Computed values

| compound | space group | case | method | result |
|---|---|---|---|---|
| ZrNbAs₂ | P6₃mc | - | TM | density of states within about 0.2 eV of the Fermi level 0.536 states/eV per atom |
| Cd₄SnS₃Se₂ | Imm2 | - | r²SCAN | density of states within about 0.2 eV of the Fermi level 0.111 states/eV per atom; shear modulus (Hill average) 32.32 GPa; Young's modulus (Hill average) 84.12 GPa; Poisson's ratio (Hill average) 0.302; longitudinal speed of sound in a polycrystal 4.290 km/s; transverse speed of sound in a polycrystal 2.287 km/s |
| Au2Ni3 | I4/mmm | at 3 GPa | PBEsol+SOC | density of states within about 0.2 eV of the Fermi level 1.218 states/eV per atom; largest spin moment on one atom 0.493 μB; largest orbital moment on one atom, in size 0.038 μB |
| HfCo₂Cu | P4/mmm | in the HfRh₂Cu lattice | TPSS | density of states within about 0.2 eV of the Fermi level 0.662 states/eV per atom; mean Fermi velocity 2.133 10⁵ m/s; spin polarisation near the Fermi level -86.76 %; largest spin moment on one atom 0.622 μB |
| Ta5Cr | C2/m | +2% uniaxial strain along [001], other dimensions held | r²SCAN | density of states within about 0.2 eV of the Fermi level 1.151 states/eV per atom; energy relative to the unstrained cell 5.808 meV/atom; uniaxial stress, positive in tension 5.367 GPa |
| CaTlN | P4/nmm | - | optB88-vdW | density of states within about 0.2 eV of the Fermi level 0.170 states/eV per atom |
| ZrHfNbN3 | P3m1 | -2.25% biaxial strain in the (0001) plane | PBEsol | density of states within about 0.2 eV of the Fermi level 0.338 states/eV per atom; mean in-plane stress, positive in tension -11.04 GPa |
| ε-Cu3Sn | Pmmn | - | PBEsol | density of states within about 0.2 eV of the Fermi level 0.266 states/eV per atom |
| Cu3Au-type Ni₃Sn | - | - | LDA | density of states within about 0.2 eV of the Fermi level 0.669 states/eV per atom; mean Fermi velocity 1.610 10⁵ m/s; Drude plasma energy (mean over directions) 1.947 eV; resistivity times mean free path, ρλ (mean over directions) 24.57 10⁻¹⁶ Ω m² |
| PtCu₂ | Fm-3m | in the PtAl₂ lattice | TM | density of states within about 0.2 eV of the Fermi level 0.449 states/eV per atom; mean Fermi velocity 3.368 10⁵ m/s |
| ordered Ta₀.₄Nb₀.₆N | P-6m2 | - | PBEsol | density of states within about 0.2 eV of the Fermi level 0.089 states/eV per atom; shear modulus (Hill average) 239.7 GPa; Young's modulus (Hill average) 584.9 GPa; elastic constant C11 631.6 GPa; elastic constant C12 218.0 GPa; elastic constant C13 153.5 GPa |
| La2PdCuGe2 | P-6m2 | on the lattice of La2NiCuGe2 | r²SCAN | density of states within about 0.2 eV of the Fermi level 0.342 states/eV per atom; Drude plasma energy (mean over directions) 3.050 eV; Drude plasma energy (in the basal plane) 3.700 eV; Drude plasma energy (along c) 0.731 eV; resistivity times mean free path, ρλ (mean over directions) 28.30 10⁻¹⁶ Ω m²; resistivity times mean free path, ρλ (in the basal plane) 19.26 10⁻¹⁶ Ω m² |